First-principles data

alpha-quartz SiO2, pair made of Na in an interstitial position and S substituting for O, in its lowest form at each charge / HSE06 (remark: the supercell may bias an open shell's anisotropy; depends on the cell's size; it may have changed its form; not checked against measurements) / ε(0/-1) − E_VBM at -2% biaxial (001) strain 5.453 eV
baddeleyite (ZrO2), pair made of La substituting for Zr and Cl substituting for O, in its lowest form at each charge / HSE06 (remark: its two charges lie on unlike sites or axes; it may have changed its form; not checked against measurements) / ε(+2/0) − E_VBM at -2% biaxial (001) strain 1.029 eV
corundum (Al2O3), pair made of Mg substituting for Al and Mg substituting for Al, in its lowest form at each charge / HSE06 (remark: the spin is unsure; the supercell may bias an open shell's anisotropy; it may have changed its form; not checked against measurements) / ε(+1/0) − E_VBM at -2% biaxial (001) strain 0.137 eV / ε(+1/0) − E_VBM at +2% biaxial (001) strain 0.151 eV